Calculated properties

r2SCAN predicts that copper at an interstitial site in orthorhombic Ir2NiSi (space group Pnma, orthorhombic) has a binding energy of one added Cu atom of -2.36 eV, a volume that one added Cu atom takes up of 13.0 Å³ and a change of the cell's net moment with one Cu atom added of 1.61 μB.